- S substituting for Co at the coincidence interface of Si-terminated CoSi2(111) with Ti(0001), most stable site, one solute atom per 0.86 nm², matched at 7:12 surface cells, rotated by 10.9°, Ti strained by -2.2% and -2.2%: r2SCAN (remark: an idealized interface, with no sites tried inside the Ti; the partner has distorted; a lower, rearranged form isn't counted; the host has moments that may be an artifact; the interface was relaxed in a higher electronic state) shortest S-Ti distance from the solute 2.38 Å, shortest S-Si distance from the solute 2.46 Å, Bader charge of the S solute -1.25 e, Hirshfeld magnetic moment of the S solute 0.00 μB, Voronoi volume of the S solute 14.4 Å³